First-principles data

crystal & symmetry & theory & result \\
\hline
Ga4Bi3As & P-43m & r2SCAN+rVV10 & mean Bader effective charge Q_B of Ga 0.39 e; mean Bader effective charge Q_B of Bi -0.29 e; mean Bader effective charge Q_B of As -0.68 e \\
Sn2Pt2Sr & No. 129 & DFT (r2SCAN) & color coordinate L* 84; a* value -3; b* coordinate in CIELAB colour space 12; CIELAB chroma C* 12 \\